Computed values

We ran DD-PBE0 on HSE06 geometries on Hg<sub>Mg</sub> in rock-salt magnesium oxide (charge +2, spin 1, about Oh symmetry, nucleus: Mg with 6 O at 2.03 to 2.13 Å, 4.29 Å from the atom with the most spin, mean of 6 alike) (remark: the isotropic part lacks core polarization) and found that its ²⁵Mg isotropic hyperfine coupling constant is -0.07 MHz and its b(²⁵Mg) = (A∥ − a)/2 is -0.28 MHz.
When a nearest-neighbor N<sub>O</sub>–Mg<sub>Al</sub> pair in alpha-aluminum oxide (space group No. 167) (charge 0, spin 1, about C1 symmetry, nucleus: Mg with 5 O at 1.90 to 2.13 Å and 1 N at 2.30 Å, part of the defect, 2.3 Å from the atom with the most spin) is calculated with r2SCAN on HSE06 geometries (remark: the isotropic part lacks core polarization), the ²⁵Mg isotropic hyperfine coupling constant is 0.83 MHz and the b(²⁵Mg) = (A∥ − a)/2 is -0.57 MHz.